3C-SiC, complex of an Al atom occupying a Si lattice site and a P atom occupying a Si lattice site, 3C polytype, charge state 0, point group Cs; RPBE at r2SCAN's lattice; average distance between the defect P atom and 4 neighboring C atoms 1.819 Å